| Crystal | Symmetry | Case | Functional | Remark | Result |
|---|---|---|---|---|---|
| TaAg2Pt2 | Cm | - | DFT (r2SCAN) | - | speed of sound (shear waves, polycrystal) 2.126 km/s; θD from the mean sound velocity 280.4 K |
| InNa3Sb2 | P21/c | Sn_Sb (site 3 of 4), sublattice concentration 1/16 | r²SCANh | doubtful | calculated largest gap near EF 0.375 eV; calculated E_LUMO − E_HOMO 0.375 eV |
| Nb2CSTe | P3m1 | sheet, 2 layers | HISS | - | calculated electronic band gap 0.0 eV |
| AuAgTe(001) slab | C2/m | slab thickness = 16.7 Å | PET-OMat-S (machine-learned potential) | - | γ_surf 0.2 J/m^2 |
| PtPd2Ag6 | C2/m | - | EAM (force field) | - | Voigt–Reuss–Hill shear modulus 40.74 GPa; Hill Young's modulus EH 111.3 GPa; Poisson's ratio from the Hill-averaged bulk and shear moduli 0.366; polycrystalline longitudinal elastic wave velocity vl 3.967 km/s; speed of sound (shear waves, polycrystal) 1.824 km/s; θD from the mean sound velocity 243.3 K |
| BaCuSi | P213 | (001) surface, 9.8 Å film | hybrid DFT (HSE06) | - | work function φ 2.9 eV |
| GaMg2(0001) slab | P63/mmc | slab thickness = 21.6 Å | MS2 | - | calculated electronic band gap 0.0 eV |
| RhSrAs | P63/mmc | - | DFT (PBEsol) | - | enthalpy of formation -0.8 eV per atom |
| AgMg3Ba4 | P4/mmm | - | hybrid DFT (HSE06) | doubtful: it includes the strain energy of another functional's geometry | enthalpy of formation -0.1 eV per atom |
| Ta3HfSi2(110) slab | Fmm2 | slab thickness = 8.8 Å | hybrid DFT (HSE06) | - | electronic density of states near the Fermi level (within about 0.2 eV) 0.443 states/eV per atom |
| Mo5NbTa2(100) slab | I4/mmm | slab thickness = 11.2 Å | hybrid DFT (HSE06) | doubtful: it includes the strain energy of another functional's geometry | γ_surf 3.1 J/m^2 |
| NbZn2Ga | P4/mmm | - | DFT (r2SCAN) | - | lattice constant a 3.872 angstrom; unit cell dimension c 3.994 angstrom |